First-principles data

At the DFT (PBEsol) level, GaNiRhMn [No. 216] shows a lowest optical phonon frequency at Γ (imaginary shown as negative) of 178.8 1/cm.
At the DFT (PBEsol) level, Al$_4$CuCo$_2$Ru [No. 139] shows a lowest optical phonon frequency at Γ (imaginary shown as negative) of 148.0 1/cm.
According to DFT (PBEsol), HgGa4As4S [R3m] has a lowest optical phonon frequency at Γ (imaginary shown as negative) of 26.20 1/cm.
According to PET-OMat-S (machine-learned potential), Al$_2$Co$_3$Mo [No. 123] has a lowest optical phonon frequency at Γ (imaginary shown as negative) of 140.5 1/cm.
According to DFT (PBEsol), AlCo$_2$Mo [No. 225] has a lowest optical phonon frequency at Γ (imaginary shown as negative) of 202.2 1/cm.
According to DFT (PBEsol), PbY$_2$Te$_4$ [No. 12] has a lowest optical phonon frequency at Γ (imaginary shown as negative) of 46.01 1/cm.
According to MACE-MPA-0 (machine-learned potential), Ir3Rh3Pt [R-3] has a lowest optical phonon frequency at Γ (imaginary shown as negative) of 100.7 1/cm.
At the DFT (PBEsol) level, RuSrPF [No. 129] shows a lowest optical phonon frequency at Γ (imaginary shown as negative) of 72.00 1/cm.